Calculated properties

Compound & Symmetry & Theory & Remark & Result \\
\hline
Ta$_3$Mo$_5$ & P4/mmm & DFT-HSE06 & doubtful: the k-mesh, or the interpolation on it, may be too coarse & DOS near E$_F$ (about ±0.2 eV) 0.415 states/eV per atom \\
CuInTeS & Cc & optB88-vdW & doubtful: it includes the strain energy of another functional's geometry & CuInS$_2$–CuInTe$_2$ mixing energy (I-42d endmembers as reference) 20.29 meV per atom \\
Ba$_2$SrNa & F-43m & DFT-PBEsol & - & DOS near E$_F$ (about ±0.2 eV) 1.493 states/eV per atom; Voigt–Reuss–Hill shear modulus 3.10 GPa; Hill-averaged Young's modulus 8.27 GPa; C11 9.52 GPa; C12 7.75 GPa; C44 6.66 GPa \\
AgInAt$_4$ & I-4 & DFT-r2SCAN & - & frequency of the lowest Γ-point optical mode (negative values denote imaginary frequencies) 20.95 cm^-1; one-third of the trace of the high-frequency dielectric tensor 4.970; n$_∞$ (orientational average) 2.229 \\